Computed values

We ran ωB97M-V/SMD//B3LYP-D4 with no outer waters on [TeF₅]⁻ dissolved in water (distorted square pyramidal, singlet) and found that its HOMO energy is -10.685 eV, its LUMO energy (may be a diffuse state) is 0.639 eV, its continuum solvation energy is -233.4 kJ/mol and its dipole moment (about the center of mass) is 5.01 D.
We ran ωB97M-V/SMD//B3LYP-D4 with no outer waters on [TiCl₂(H₂O)₄]⁺(aq) (octahedral, doublet) and found that its HOMO energy is -9.010 eV, its LUMO energy (may be a diffuse state) is -0.010 eV, its continuum solvation energy is -438.7 kJ/mol and its dipole moment (about the center of mass) is 19.01 D.
When [Mn(NH₃)₂(H₂O)₄]³⁺ dissolved in water (octahedral, quintet) is calculated with ωB97M-V/SMD//B3LYP-D4 with no outer waters, the HOMO energy is -11.326 eV, the LUMO energy (may be a diffuse state) is -2.297 eV, the continuum solvation energy is -1919.1 kJ/mol and the dipole moment (about the center of mass) is 2.90 D.
We ran ωB97M-V/SMD//B3LYP-D4 with no outer waters on [WO₂(C₂O₄)(OH)₂]2− in water (distorted octahedral, singlet, ligand bound by 2 carboxyl O; ligand, in any protonation state: oxalate) and found that its HOMO energy is -9.812 eV, its LUMO energy (may be a diffuse state) is 0.776 eV, its continuum solvation energy is -789.6 kJ/mol and its dipole moment (about the center of mass) is 5.27 D.
We ran ωB97M-V/SMD//B3LYP-D4 with no outer waters on [Ru(S₂O₃)(H₂O)₅]⁺(aq) (octahedral, doublet, ligand bound by 1 S; ligand, in any protonation state: thiosulfate) and found that its HOMO energy is -9.183 eV, its LUMO energy (may be a diffuse state) is -1.576 eV, its continuum solvation energy is -520.5 kJ/mol and its dipole moment (about the center of mass) is 30.41 D.
We ran ωB97M-V/SMD//B3LYP-D4 with no outer waters on [ZnI(H₂O)₅]⁺(aq) (octahedral, singlet) and found that its HOMO energy is -8.876 eV, its LUMO energy (may be a diffuse state) is 0.388 eV, its continuum solvation energy is -348.8 kJ/mol and its dipole moment (about the center of mass) is 15.67 D.
We ran ωB97M-V/SMD//B3LYP-D4 with no outer waters on [Mo(NO₃)(H₂O)₅]²⁺(aq) (octahedral, quartet, ligand bound by 1 O; ligand, in any protonation state: nitrate) and found that its HOMO energy is -9.403 eV, its LUMO energy (may be a diffuse state) is -0.063 eV, its continuum solvation energy is -1052.0 kJ/mol and its dipole moment (about the center of mass) is 22.25 D.
When [V(OH)₂(H₂O)₄]⁺(aq) (octahedral, triplet) is calculated with ωB97M-V/SMD//B3LYP-D4 with no outer waters, the HOMO energy is -9.166 eV, the LUMO energy (may be a diffuse state) is 0.456 eV, the continuum solvation energy is -361.5 kJ/mol and the dipole moment (about the center of mass) is 8.99 D.
When [VO₂(C₃H₄O₄)(H₂O)₃]⁺(aq) (distorted octahedral, singlet, ligand bound by 1 carboxyl O, protonated at carboxyl O ×2; ligand, in any protonation state: malonate) is calculated with ωB97M-V/SMD//B3LYP-D4 with no outer waters, the HOMO energy is -10.797 eV, the LUMO energy (may be a diffuse state) is -0.348 eV, the continuum solvation energy is -371.9 kJ/mol and the dipole moment (about the center of mass) is 14.90 D.
When [Si(C₂H₅O₂)(OH)₃] in aqueous solution (tetrahedral, singlet, ligand bound by 1 alcohol O, protonated at alcohol O; ligand, in any protonation state: ethylene glycol) is calculated with ωB97M-V/SMD//B3LYP-D4 with no outer waters, the HOMO energy is -10.621 eV, the LUMO energy (may be a diffuse state) is 0.724 eV, the continuum solvation energy is -76.8 kJ/mol and the dipole moment is 3.72 D.
When aqueous [MoO3(C2H3NO2)]²⁻ (distorted trigonal bipyramidal, singlet, ligand bound by 1 O on N and 1 carbonyl O; ligand, in any protonation state: acetohydroxamate) is calculated with ωB97M-V/SMD//B3LYP-D4 with no outer waters, the HOMO energy is -8.142 eV, the LUMO energy (may be a diffuse state) is 1.038 eV, the continuum solvation energy is -866.0 kJ/mol and the dipole moment (about the center of mass) is 6.85 D.
When [Ru(C₂O₄)(H₂O)₄] in aqueous solution (octahedral, singlet, ligand bound by 2 carboxyl O; ligand, in any protonation state: oxalate) is calculated with ωB97M-V/SMD//B3LYP-D4 with no outer waters, the HOMO energy is -7.756 eV, the LUMO energy (may be a diffuse state) is 0.543 eV, the continuum solvation energy is -318.9 kJ/mol and the dipole moment is 26.78 D.